Relaxed structures from a DFT study of O on N's site at the perfect basal screw dislocation in AlN (P63mc)

They can include metastable forms and reference structures, such as a clean host or a free molecule. Learned potentials proposed many of the starting structures, and made any amorphous part.

The defect in the perfect supercell (Al288N287O, charge -1), relaxed in r2SCAN:
576
Lattice="16.144 -14.9349 0 16.144 14.9349 0 0 0 12.4276" pbc="T T T"
N 17.782 -12.861 -0.001
Al 14.34 -12.447 -0.001
N 19.719 -10.596 0
N 14.338 -10.544 0
Al 12.545 -9.966 0
Al 17.929 -10.008 0
N 12.544 -8.066 0
N 17.931 -8.082 0
N 23.323 -8.071 0
Al 8.963 -7.482 0
Al 14.337 -7.471 0
Al 19.725 -7.5 -0.001
N 8.964 -5.583 0
N 14.341 -5.573 0
N 19.729 -5.591 0
N 25.117 -5.583 0
Al 7.167 -4.991 0
Al 12.547 -4.988 0
Al 17.935 -5.003 0
Al 23.32 -5.003 0
N 7.161 -3.092 0
N 12.551 -3.09 0
N 17.936 -3.099 0
N 23.321 -3.1 0
N 28.708 -3.091 0
Al 3.692 -2.723 0.003
Al 8.954 -2.499 0
Al 14.346 -2.507 0
Al 19.73 -2.514 0
Al 25.115 -2.51 0
O 4.333 -1.102 0.014
N 8.975 -0.601 0
N 14.349 -0.606 0
N 19.73 -0.613 0
N 25.111 -0.609 0
N 30.484 -0.593 -0.001
Al 7.168 -0.016 0
Al 12.554 -0.015 0
Al 17.936 -0.023 0
Al 23.318 -0.023 0
Al 28.697 -0.008 0
N 7.184 1.892 0
N 12.558 1.885 0
N 17.937 1.876 0
N 23.316 1.877 0
N 28.687 1.892 0
Al 8.969 2.475 0
Al 14.35 2.471 0
Al 19.73 2.464 0
Al 25.11 2.468 0
N 8.976 4.378 0
N 14.352 4.371 0
N 19.731 4.364 0
N 25.11 4.366 0
Al 23.318 4.949 0
Al 7.176 4.96 0
Al 12.559 4.964 0
Al 17.937 4.955 0
N 23.32 6.841 0
N 12.561 6.864 0
N 17.938 6.853 0
Al 19.732 7.439 0
Al 8.971 7.451 0
Al 14.355 7.455 0
N 19.741 9.338 0.001
N 14.357 9.354 0
Al 12.565 9.945 0
Al 17.944 9.934 0
N 17.984 11.843 -0.001
Al 14.361 12.443 -0.001
Al 20.618 -9.998 1.538
N 0.887 -0.578 1.531
Al 4.455 -0.024 1.484
Al 31.39 0.002 1.548
N 15.266 11.849 1.546
Al 17.067 12.465 1.537
N 15.209 -13.033 1.567
Al 16.984 -12.397 1.579
N 11.651 -10.558 1.555
N 17.011 -10.506 1.583
Al 15.226 -9.948 1.559
N 9.858 -8.073 1.554
N 15.23 -8.052 1.554
N 20.627 -8.082 1.552
Al 11.65 -7.478 1.554
Al 17.037 -7.493 1.551
Al 22.419 -7.494 1.552
N 6.296 -5.618 1.556
N 11.652 -5.579 1.554
N 17.036 -5.586 1.553
N 22.422 -5.589 1.553
Al 9.857 -4.989 1.554
Al 15.243 -4.996 1.554
Al 20.628 -5.003 1.551
Al 26.015 -4.995 1.553
N 4.509 -3.201 1.619
N 9.86 -3.091 1.554
N 15.244 -3.094 1.554
N 20.629 -3.1 1.553
N 26.014 -3.095 1.553
Al 6.26 -2.475 1.552
Al 11.651 -2.5 1.553
Al 17.039 -2.511 1.553
Al 22.423 -2.513 1.553
Al 27.81 -2.503 1.552
N 6.318 -0.576 1.593
N 11.66 -0.601 1.554
N 17.04 -0.61 1.553
N 22.421 -0.612 1.553
N 27.801 -0.603 1.554
Al 9.862 -0.012 1.555
Al 15.245 -0.019 1.553
Al 20.627 -0.025 1.553
Al 26.009 -0.019 1.554
N 4.503 1.896 1.566
N 9.87 1.89 1.555
N 15.247 1.881 1.554
N 20.626 1.875 1.554
N 26.003 1.881 1.554
Al 6.282 2.472 1.554
Al 11.66 2.475 1.554
Al 17.04 2.467 1.553
Al 22.42 2.464 1.554
Al 27.796 2.476 1.554
N 6.283 4.379 1.553
N 11.664 4.376 1.554
N 17.04 4.365 1.553
N 22.42 4.362 1.555
Al 9.868 4.965 1.553
Al 15.248 4.961 1.553
Al 20.627 4.952 1.554
Al 26.003 4.962 1.554
N 9.871 6.866 1.553
N 15.249 6.86 1.553
N 20.628 6.851 1.556
Al 17.043 7.447 1.554
Al 22.43 7.431 1.554
Al 11.664 7.454 1.553
N 17.047 9.345 1.552
N 11.665 9.354 1.553
Al 20.645 9.875 1.586
Al 15.258 9.951 1.551
N 17.927 -13.031 3.099
Al 14.33 -12.451 3.115
N 19.724 -10.554 3.109
N 14.333 -10.55 3.113
Al 12.544 -9.966 3.11
Al 17.934 -9.956 3.116
N 12.546 -8.066 3.108
N 17.936 -8.057 3.113
N 23.322 -8.071 3.108
Al 8.963 -7.483 3.109
Al 14.34 -7.474 3.11
Al 19.733 -7.489 3.104
N 8.967 -5.585 3.109
N 14.343 -5.576 3.109
N 19.732 -5.585 3.106
N 25.117 -5.583 3.106
Al 7.173 -4.989 3.105
Al 12.549 -4.989 3.107
Al 17.936 -5.001 3.105
Al 23.321 -5 3.105
N 7.176 -3.094 3.107
N 12.552 -3.09 3.107
N 17.936 -3.099 3.106
N 23.321 -3.099 3.106
N 28.709 -3.091 3.104
Al 3.593 -2.523 3.106
Al 8.962 -2.497 3.108
Al 14.346 -2.505 3.107
Al 19.731 -2.513 3.106
Al 25.116 -2.509 3.106
N 3.592 -0.623 3.078
N 8.983 -0.598 3.117
N 14.35 -0.605 3.107
N 19.73 -0.613 3.106
N 25.112 -0.609 3.107
N 30.492 -0.599 3.106
Al 1.804 -0.001 3.069
Al 7.187 0.001 3.119
Al 12.555 -0.014 3.107
Al 17.937 -0.023 3.106
Al 23.319 -0.024 3.107
Al 28.7 -0.013 3.107
N 7.188 1.901 3.118
N 12.559 1.886 3.108
N 17.937 1.877 3.107
N 23.316 1.876 3.107
N 28.684 1.887 3.112
Al 3.587 2.477 3.097
Al 8.973 2.48 3.11
Al 14.351 2.472 3.107
Al 19.73 2.465 3.107
Al 25.109 2.468 3.107
N 8.975 4.381 3.108
N 14.353 4.372 3.107
N 19.73 4.364 3.108
N 25.109 4.367 3.108
Al 7.174 4.961 3.105
Al 12.559 4.965 3.107
Al 17.935 4.953 3.108
Al 23.316 4.953 3.11
N 17.933 6.848 3.108
N 23.318 6.848 3.112
N 12.561 6.865 3.107
Al 19.727 7.429 3.116
Al 8.971 7.45 3.106
Al 14.355 7.455 3.106
N 19.723 9.316 3.127
N 14.358 9.355 3.104
Al 12.564 9.945 3.105
Al 17.94 9.941 3.106
N 17.938 11.839 3.101
Al 14.363 12.439 3.1
N 0.906 -0.593 4.648
Al 4.484 -0.019 4.642
N 15.241 -13.042 4.66
Al 17.04 -12.456 4.659
N 11.649 -10.56 4.663
N 17.033 -10.553 4.665
Al 15.241 -9.966 4.661
Al 20.626 -9.972 4.658
N 9.859 -8.073 4.662
N 15.241 -8.064 4.661
N 20.629 -8.069 4.661
Al 11.651 -7.479 4.662
Al 17.037 -7.478 4.662
Al 22.423 -7.486 4.66
N 6.277 -5.589 4.66
N 11.654 -5.58 4.662
N 17.036 -5.578 4.662
N 22.424 -5.584 4.66
Al 9.86 -4.989 4.661
Al 15.242 -4.991 4.661
Al 20.628 -5 4.659
Al 26.015 -4.995 4.659
N 4.484 -3.099 4.669
N 9.864 -3.091 4.662
N 15.244 -3.092 4.661
N 20.629 -3.098 4.66
N 26.015 -3.095 4.659
Al 6.278 -2.501 4.658
Al 11.655 -2.501 4.661
Al 17.039 -2.509 4.659
Al 22.424 -2.512 4.66
Al 27.811 -2.504 4.659
N 6.28 -0.602 4.665
N 11.664 -0.602 4.663
N 17.04 -0.609 4.66
N 22.421 -0.612 4.66
N 27.803 -0.605 4.661
Al 9.87 -0.01 4.665
Al 15.246 -0.019 4.66
Al 20.627 -0.025 4.66
Al 26.01 -0.019 4.661
Al 31.399 -0.009 4.654
N 4.479 1.884 4.657
N 9.872 1.891 4.664
N 15.248 1.881 4.66
N 20.626 1.874 4.66
N 26.002 1.88 4.662
Al 6.274 2.477 4.659
Al 11.662 2.477 4.662
Al 17.04 2.467 4.661
Al 22.419 2.463 4.661
Al 27.794 2.475 4.663
N 6.277 4.379 4.661
N 11.664 4.377 4.661
N 17.04 4.366 4.661
N 22.419 4.361 4.662
Al 9.868 4.966 4.661
Al 15.248 4.962 4.66
Al 20.627 4.951 4.663
Al 26.002 4.962 4.662
N 20.629 6.846 4.665
N 9.871 6.867 4.66
N 15.248 6.861 4.66
Al 22.419 7.447 4.661
Al 11.664 7.454 4.66
Al 17.042 7.451 4.661
N 17.042 9.349 4.661
N 11.666 9.354 4.659
Al 15.253 9.948 4.66
Al 20.627 9.938 4.664
N 15.252 11.846 4.658
Al 17.049 12.442 4.654
N 17.934 -13.045 6.213
Al 14.347 -12.456 6.213
N 14.341 -10.555 6.213
N 19.729 -10.559 6.213
Al 12.549 -9.969 6.214
Al 17.935 -9.97 6.213
N 12.549 -8.068 6.214
N 17.935 -8.067 6.214
N 23.323 -8.07 6.214
Al 8.962 -7.482 6.214
Al 14.344 -7.479 6.214
Al 19.73 -7.484 6.213
N 8.965 -5.584 6.214
N 14.344 -5.579 6.214
N 19.73 -5.582 6.214
N 25.117 -5.582 6.214
Al 7.17 -4.992 6.215
Al 12.55 -4.99 6.214
Al 17.936 -4.994 6.214
Al 23.322 -4.998 6.214
N 7.174 -3.094 6.215
N 12.554 -3.091 6.214
N 17.937 -3.094 6.214
N 23.322 -3.098 6.214
N 28.706 -3.091 6.213
Al 3.589 -2.498 6.215
Al 8.964 -2.499 6.215
Al 14.347 -2.504 6.214
Al 19.732 -2.511 6.214
Al 25.117 -2.509 6.213
N 3.591 -0.6 6.214
N 8.97 -0.599 6.215
N 14.352 -0.605 6.214
N 19.731 -0.611 6.214
N 25.112 -0.61 6.213
N 30.5 -0.598 6.212
Al 1.798 -0.011 6.213
Al 7.17 -0.011 6.216
Al 12.559 -0.013 6.215
Al 17.936 -0.023 6.214
Al 23.318 -0.024 6.214
Al 28.705 -0.014 6.213
N 7.174 1.891 6.214
N 12.561 1.887 6.214
N 17.936 1.876 6.214
N 23.315 1.875 6.214
N 28.695 1.887 6.213
Al 3.587 2.471 6.213
Al 8.967 2.477 6.214
Al 14.352 2.473 6.214
Al 19.729 2.463 6.214
Al 25.106 2.469 6.214
N 8.971 4.379 6.214
N 14.353 4.373 6.214
N 19.728 4.36 6.214
N 25.106 4.369 6.214
Al 7.174 4.963 6.214
Al 12.56 4.965 6.214
Al 17.937 4.957 6.214
Al 23.314 4.958 6.214
N 12.561 6.865 6.214
N 17.937 6.855 6.214
N 23.315 6.856 6.214
Al 19.731 7.446 6.214
Al 8.972 7.452 6.214
Al 14.354 7.455 6.214
N 19.73 9.343 6.214
N 14.355 9.354 6.214
Al 12.563 9.945 6.214
Al 17.939 9.945 6.214
N 17.937 11.845 6.214
Al 14.358 12.438 6.213
N 15.24 -13.041 7.766
Al 17.04 -12.456 7.767
N 11.649 -10.559 7.764
N 17.033 -10.553 7.761
Al 15.241 -9.966 7.766
Al 20.626 -9.972 7.768
N 9.859 -8.073 7.766
N 15.241 -8.064 7.766
N 20.629 -8.069 7.765
Al 11.651 -7.478 7.766
Al 17.037 -7.478 7.765
Al 22.423 -7.486 7.767
N 6.277 -5.589 7.769
N 11.653 -5.58 7.766
N 17.036 -5.578 7.766
N 22.424 -5.584 7.767
Al 9.859 -4.989 7.768
Al 15.242 -4.991 7.766
Al 20.629 -5 7.768
Al 26.014 -4.995 7.768
N 4.484 -3.099 7.761
N 9.863 -3.091 7.768
N 15.244 -3.092 7.767
N 20.629 -3.098 7.767
N 26.015 -3.095 7.767
Al 6.277 -2.501 7.772
Al 11.655 -2.501 7.768
Al 17.039 -2.51 7.768
Al 22.424 -2.512 7.767
Al 27.81 -2.504 7.768
N 0.905 -0.593 7.777
N 6.279 -0.601 7.765
N 11.663 -0.601 7.766
N 17.04 -0.609 7.768
N 22.421 -0.612 7.767
N 27.802 -0.605 7.764
Al 4.483 -0.018 7.789
Al 9.868 -0.01 7.766
Al 15.246 -0.019 7.768
Al 20.627 -0.025 7.768
Al 26.009 -0.019 7.766
Al 31.398 -0.009 7.771
N 4.479 1.885 7.769
N 9.872 1.891 7.764
N 15.248 1.881 7.768
N 20.626 1.874 7.768
N 26.002 1.88 7.765
Al 6.273 2.477 7.769
Al 11.662 2.477 7.766
Al 17.04 2.467 7.767
Al 22.419 2.463 7.767
Al 27.794 2.475 7.763
N 6.277 4.38 7.766
N 11.664 4.377 7.767
N 17.04 4.366 7.766
N 22.419 4.361 7.766
Al 9.868 4.966 7.767
Al 15.248 4.962 7.767
Al 20.627 4.951 7.765
Al 26.002 4.963 7.766
N 20.629 6.846 7.763
N 9.871 6.867 7.767
N 15.248 6.861 7.767
Al 22.419 7.448 7.768
Al 11.664 7.454 7.767
Al 17.042 7.451 7.767
N 17.042 9.349 7.767
N 11.665 9.354 7.768
Al 15.253 9.948 7.768
Al 20.626 9.938 7.765
N 15.252 11.846 7.768
Al 17.048 12.442 7.773
N 17.927 -13.031 9.327
Al 14.329 -12.451 9.311
N 19.723 -10.552 9.316
N 14.333 -10.549 9.314
Al 12.544 -9.966 9.317
Al 17.933 -9.955 9.31
N 12.546 -8.066 9.319
N 17.936 -8.057 9.314
N 23.322 -8.07 9.319
Al 8.963 -7.482 9.319
Al 14.34 -7.474 9.318
Al 19.733 -7.489 9.323
N 8.966 -5.584 9.319
N 14.342 -5.576 9.318
N 19.732 -5.585 9.321
N 25.117 -5.583 9.321
Al 7.172 -4.988 9.324
Al 12.549 -4.989 9.321
Al 17.936 -5.002 9.322
Al 23.321 -5.001 9.322
N 7.174 -3.092 9.324
N 12.552 -3.09 9.322
N 17.937 -3.099 9.321
N 23.321 -3.099 9.321
N 28.708 -3.092 9.322
Al 3.592 -2.52 9.323
Al 8.961 -2.496 9.322
Al 14.346 -2.505 9.322
Al 19.731 -2.514 9.321
Al 25.116 -2.509 9.321
N 3.589 -0.623 9.349
N 8.979 -0.598 9.313
N 14.35 -0.605 9.321
N 19.73 -0.613 9.321
N 25.112 -0.609 9.32
N 30.487 -0.599 9.318
Al 7.179 0.001 9.315
Al 12.555 -0.014 9.321
Al 17.937 -0.023 9.321
Al 23.318 -0.024 9.32
Al 28.698 -0.013 9.318
N 7.188 1.901 9.31
N 12.559 1.886 9.32
N 17.937 1.877 9.321
N 23.316 1.876 9.32
N 28.683 1.888 9.315
Al 3.587 2.479 9.328
Al 8.973 2.48 9.318
Al 14.351 2.472 9.321
Al 19.73 2.465 9.321
Al 25.109 2.468 9.32
N 8.975 4.381 9.319
N 14.353 4.372 9.321
N 19.73 4.364 9.32
N 25.109 4.367 9.32
Al 7.174 4.962 9.322
Al 12.559 4.965 9.321
Al 17.935 4.953 9.32
Al 23.316 4.953 9.318
N 17.933 6.849 9.32
N 23.318 6.848 9.316
N 12.561 6.865 9.321
Al 19.727 7.43 9.312
Al 8.971 7.45 9.321
Al 14.355 7.455 9.321
N 19.723 9.317 9.303
N 14.357 9.355 9.323
Al 12.564 9.944 9.322
Al 17.94 9.941 9.321
N 17.937 11.838 9.325
Al 14.362 12.438 9.326
Al 1.803 -0.001 9.357
Al 16.983 -12.395 10.847
N 17.011 -10.506 10.844
N 4.507 -3.198 10.814
N 6.304 -0.572 10.842
Al 20.645 9.878 10.844
N 15.208 -13.032 10.859
N 11.651 -10.558 10.873
Al 20.619 -10 10.888
Al 15.225 -9.948 10.868
N 9.858 -8.073 10.873
N 15.23 -8.052 10.873
N 20.627 -8.083 10.875
Al 11.65 -7.478 10.873
Al 17.037 -7.493 10.876
Al 22.419 -7.494 10.875
N 6.295 -5.617 10.873
N 11.652 -5.579 10.874
N 17.036 -5.586 10.875
N 22.422 -5.589 10.874
Al 9.857 -4.989 10.874
Al 15.243 -4.996 10.874
Al 20.628 -5.003 10.876
Al 26.015 -4.995 10.874
N 9.86 -3.091 10.875
N 15.244 -3.094 10.874
N 20.629 -3.101 10.875
N 26.014 -3.095 10.874
Al 6.257 -2.47 10.878
Al 11.651 -2.5 10.875
Al 17.039 -2.511 10.874
Al 22.423 -2.513 10.874
Al 27.809 -2.503 10.875
N 0.874 -0.582 10.885
N 11.66 -0.601 10.874
N 17.04 -0.61 10.874
N 22.421 -0.612 10.874
N 27.8 -0.603 10.873
Al 9.861 -0.012 10.873
Al 15.245 -0.019 10.875
Al 20.627 -0.025 10.874
Al 26.008 -0.019 10.873
Al 31.384 0.002 10.874
N 4.506 1.907 10.856
N 9.87 1.89 10.873
N 15.247 1.881 10.874
N 20.626 1.875 10.874
N 26.003 1.881 10.873
Al 6.283 2.474 10.872
Al 11.66 2.475 10.874
Al 17.04 2.467 10.875
Al 22.42 2.464 10.873
Al 27.796 2.476 10.873
N 6.285 4.381 10.874
N 11.664 4.376 10.874
N 17.04 4.365 10.875
N 22.42 4.362 10.873
Al 9.868 4.965 10.874
Al 15.248 4.961 10.874
Al 20.627 4.952 10.874
Al 26.002 4.962 10.874
N 9.871 6.866 10.874
N 15.249 6.86 10.874
N 20.628 6.851 10.872
Al 17.043 7.447 10.874
Al 22.429 7.431 10.874
Al 11.664 7.454 10.874
N 17.046 9.345 10.876
N 11.665 9.354 10.875
Al 15.257 9.95 10.876
N 15.264 11.847 10.88
Al 17.064 12.463 10.888
Al 4.424 -0.015 10.964
Al 1.822 0.174 12.412
Al 3.523 2.352 12.423
